Compound & Symmetry & Method & Result \\
\hline
tetragonal AsGeIr$_{2}$La & #129 & DFT-r2SCAN & field gradient Vzz (La) 1.09 ×10²¹ V/m²; field gradient's asymmetry (La) 0.00; quadrupole coupling size (La) 5.43 MHz; highest NQR line (La) 1.16 MHz; field gradient Vzz (Ge) -4.14 ×10²¹ V/m²; field gradient's asymmetry (Ge) 0.00 \\
cubic Ba$_{2}$FeCmO$_{6}$ & #225 & r2SCAN+U & field gradient Vzz (Ba) 0.00 ×10²¹ V/m²; field gradient Vzz (Fe) 0.00 ×10²¹ V/m²; field gradient Vzz (Cm) 0.00 ×10²¹ V/m²; field gradient Vzz (O) 8.10 ×10²¹ V/m²; field gradient's asymmetry (O) 0.00; quadrupole coupling size (O) 5.01 MHz \\
orthorhombic cesium thallium silver chloride (CsTlAgCl$_{4}$) & #63 & r2SCAN+rVV10 & field gradient Vzz (Ag) -4.90 ×10²¹ V/m²; field gradient's asymmetry (Ag) 0.01 \\
Sc3Cu2Au & P4/mmm & DFT-r2SCAN & field gradient Vzz (Cu) 0.76 ×10²¹ V/m²; field gradient's asymmetry (Cu) 0.00; quadrupole coupling size (Cu) 4.06 MHz; highest NQR line (Cu) 2.03 MHz \\
orthorhombic La$_{3}$Cu$_{9}$Ga$_{2}$ intermetallic & #71 & DFT-r2SCAN & field gradient Vzz (Ga) 5.35 ×10²¹ V/m²; field gradient's asymmetry (Ga) 0.68; quadrupole coupling size (Ga) 22.1 MHz; highest NQR line (Ga) 11.9 MHz \\
Ta4AlSiC2 & P-6m2 & DFT-r2SCAN & field gradient Vzz (C) 0.01 ×10²¹ V/m² \\
rhombohedral potassium iron fluoride (K$_{6}$FeF$_{12}$) & #148 & r2SCAN+U & field gradient Vzz (K) 1.65 ×10²¹ V/m²; field gradient's asymmetry (K) 0.80; quadrupole coupling size (K) 2.40 MHz; highest NQR line (K) 1.32 MHz; field gradient Vzz (Fe) 1.62 ×10²¹ V/m²; field gradient's asymmetry (Fe) 0.00 \\
tetragonal MgV$_{2}$Rh$_{9}$ intermetallic & #123 & DFT-r2SCAN & field gradient Vzz (Mg) 0.45 ×10²¹ V/m²; field gradient's asymmetry (Mg) 0.00; quadrupole coupling size (Mg) 2.16 MHz; highest NQR line (Mg) 0.649 MHz; field gradient Vzz (V) 0.24 ×10²¹ V/m²; field gradient's asymmetry (V) 0.00 \\